{"formula": "B6Ca3Rh8", "sg": "Fmmm", "case": "r2SCAN-optimized geometry with lattice parameters a < b < c", "xc": "r2SCAN + Boltzmann transport with a constant mean free path", "remark": "this method missed its lab check", "low-field ordinary Hall constant at 295 K for a field applied along the a direction (positive if hole-like) [×10⁻¹⁰ m³/C]": 7.91, "low-field ordinary Hall constant at 295 K for a field applied along the b direction (positive if hole-like) [×10⁻¹⁰ m³/C]": 1.15, "low-field ordinary RH (295 K, H ∥ c) [×10⁻¹⁰ m³/C]": 1.34, "ordinary ⟨RH⟩ (295 K, B → 0, orientation average) [×10⁻¹⁰ m³/C]": 3.46}
{"formula": "hydrogen interstitial defect in a-In-Zn-O, In/Zn = 1/3", "case": "153-atom model no. 7, EF = E_CBM, chemical potential from ½H2", "xc": "HSE06", "remark": "a learned potential made the glass; not checked against measurements", "formation energy of the energetically most favourable site, charge +1 [eV]": -1.45, "lowest formation energy over sites at charge -1, considering only hydride configurations at -1 [eV]": 0.95, "formation energy at the energetically preferred site for a hydroxyl beside a pair of trapped electrons, net charge -1 [eV]": 0.50}